PBEsol predicts that tetragonal ordered In0.2Ga0.8P [I-4m2, #119] has a transverse acoustic velocity vT in polycrystalline form of 3.309 km s⁻¹ and an elastic-constant Debye temperature TD of 396.0 K.